Q: What does r2SCAN meta-GGA give for He in an interstitial position (He_i) in tetragonal Ti4AlGe7 (I-4m2, no. 119)?
A: The binding energy of a single interstitial He atom is -3.25 eV, the volume change on inserting one He atom is 13.4 Å³ and the net cell magnetic moment change ΔM for one added He atom is 0.00 μB.

Q: What does r2SCAN meta-GGA give for interstitial He in α-ZrSi (Pnma)?
A: The binding energy of a single interstitial He atom is -3.52 eV, the volume change on inserting one He atom is 6.1 Å³ and the net cell magnetic moment change ΔM for one added He atom is 0.00 μB.

Task: estimate the DFT (PBE) result for He in an interstitial position (He_i) in hexagonal Y3Nb2Si3 (P63/mcm, no. 193).
Answer: binding energy of a single interstitial He atom -1.44 eV, volume change on inserting one He atom 6.0 Å³ and net cell magnetic moment change ΔM for one added He atom 0.00 μB

Task: estimate the DFT (PBE) result for He in an interstitial position (He_i) in monoclinic Ti4N5 (C2/m, no. 12).
Answer: binding energy of a single interstitial He atom -1.08 eV, volume change on inserting one He atom 2.2 Å³ and net cell magnetic moment change ΔM for one added He atom 0.00 μB

Q: What does r2SCAN meta-GGA give for He in an interstitial position (He_i) in hexagonal Ti3Ge (P-62m, no. 189)?
A: The binding energy of a single interstitial He atom is -2.01 eV, the volume change on inserting one He atom is 4.7 Å³ and the net cell magnetic moment change ΔM for one added He atom is 0.00 μB.

Q: What does r2SCAN meta-GGA give for He in an interstitial position (He_i) in trigonal Ti4Al2CN (P-3m1, no. 164)?
A: The binding energy of a single interstitial He atom is -3.09 eV, the volume change on inserting one He atom is 4.5 Å³ and the net cell magnetic moment change ΔM for one added He atom is 0.00 μB.

Task: estimate the r2SCAN meta-GGA result for He in an interstitial position (He_i) in orthorhombic ZrGeSi2 (Cmcm, no. 63).
Answer: binding energy of a single interstitial He atom -1.29 eV, volume change on inserting one He atom 3.7 Å³ and net cell magnetic moment change ΔM for one added He atom 0.00 μB

Q: What does r2SCAN meta-GGA give for He in an interstitial position (He_i) in hexagonal Zr4Al3 (P6/mmm, no. 191)?
A: The binding energy of a single interstitial He atom is -2.69 eV, the volume change on inserting one He atom is 5.7 Å³ and the net cell magnetic moment change ΔM for one added He atom is 0.06 μB.

Task: estimate the r2SCAN meta-GGA result for He in an interstitial position (He_i) in triclinic calcium magnesium disilicate (P1, no. 1).
Answer: binding energy of a single interstitial He atom -0.63 eV, volume change on inserting one He atom 2.8 Å³ and net cell magnetic moment change ΔM for one added He atom 0.00 μB

Q: What does r2SCAN meta-GGA give for He in an interstitial position (He_i) in tetragonal Zr2Ru2PtGe2 (P-4m2, no. 115)?
A: The binding energy of a single interstitial He atom is -0.99 eV, the volume change on inserting one He atom is 4.5 Å³ and the net cell magnetic moment change ΔM for one added He atom is 0.00 μB.

Q: What does r2SCAN meta-GGA give for He in an interstitial position (He_i) in HT-clinoenstatite magnesium metasilicate?
A: The binding energy of a single interstitial He atom is -0.93 eV, the volume change on inserting one He atom is 4.6 Å³ and the net cell magnetic moment change ΔM for one added He atom is 0.00 μB.

Q: What does r2SCAN meta-GGA give for interstitial He in ZrGe (Pnma)?
A: The binding energy of a single interstitial He atom is -3.28 eV, the volume change on inserting one He atom is 7.3 Å³ and the net cell magnetic moment change ΔM for one added He atom is 0.00 μB.

Task: estimate the r2SCAN meta-GGA result for interstitial He in Ti2W2C3 (C2/m).
Answer: binding energy of a single interstitial He atom -4.01 eV, volume change on inserting one He atom 5.9 Å³ and net cell magnetic moment change ΔM for one added He atom 0.00 μB

Q: What does r2SCAN meta-GGA give for interstitial He in Ta5Ga3 (I4/mcm)?
A: The binding energy of a single interstitial He atom is -2.96 eV, the volume change on inserting one He atom is 6.8 Å³ and the net cell magnetic moment change ΔM for one added He atom is 0.00 μB.

Q: What does r2SCAN meta-GGA give for He in an interstitial position (He_i) in hexagonal Zr3Ti2Si3 (P63/mcm, no. 193)?
A: The binding energy of a single interstitial He atom is -2.37 eV, the volume change on inserting one He atom is 5.1 Å³ and the net cell magnetic moment change ΔM for one added He atom is 0.00 μB.

Q: What does r2SCAN meta-GGA give for He in an interstitial position (He_i) in monoclinic LaTaC2 (C2/m, no. 12)?
A: The binding energy of a single interstitial He atom is -1.45 eV, the volume change on inserting one He atom is 6.7 Å³ and the net cell magnetic moment change ΔM for one added He atom is 0.00 μB.

Q: What does r2SCAN meta-GGA give for He in an interstitial position (He_i) in hexagonal Nb5Ge3 (P63/mcm, no. 193)?
A: The binding energy of a single interstitial He atom is -1.90 eV, the volume change on inserting one He atom is 3.7 Å³ and the net cell magnetic moment change ΔM for one added He atom is 0.00 μB.

Task: estimate the r2SCAN meta-GGA result for interstitial He in L12 TiAl3 (Pm-3m).
Answer: binding energy of a single interstitial He atom -3.37 eV, volume change on inserting one He atom 8.6 Å³ and net cell magnetic moment change ΔM for one added He atom 0.00 μB

Task: estimate the r2SCAN meta-GGA result for He in an interstitial position (He_i) in tetragonal Nb2FeNiSi2 (I-42d, no. 122).
Answer: binding energy of a single interstitial He atom -2.09 eV, volume change on inserting one He atom 3.6 Å³ and net cell magnetic moment change ΔM for one added He atom 0.00 μB

Q: What does r2SCAN meta-GGA give for He in an interstitial position (He_i) in hexagonal Zr3Nb2Al3 (P63/mcm, no. 193)?
A: The binding energy of a single interstitial He atom is -2.14 eV, the volume change on inserting one He atom is 8.9 Å³ and the net cell magnetic moment change ΔM for one added He atom is 0.00 μB.

Task: estimate the r2SCAN meta-GGA result for He in an interstitial position (He_i) in tetragonal Zr8N5 (P-4m2, no. 115).
Answer: binding energy of a single interstitial He atom -2.77 eV, volume change on inserting one He atom 4.1 Å³ and net cell magnetic moment change ΔM for one added He atom 0.00 μB

Task: estimate the r2SCAN meta-GGA result for He in an interstitial position (He_i) in hexagonal Ti5Nb5Ge6 (P-6, no. 174).
Answer: binding energy of a single interstitial He atom -1.71 eV, volume change on inserting one He atom 4.3 Å³ and net cell magnetic moment change ΔM for one added He atom 2.43 μB

Q: What does r2SCAN meta-GGA give for He in an interstitial position (He_i) in hexagonal Ti2W4Al2C5 (P-6m2, no. 187)?
A: The binding energy of a single interstitial He atom is -2.71 eV, the volume change on inserting one He atom is 4.0 Å³ and the net cell magnetic moment change ΔM for one added He atom is 0.00 μB.